Simulation summary

RbNpO$_{11}$N$_3$ (R$\bar{3}$c) by r²SCAN+U → formation energy per atom -1.27 eV per atom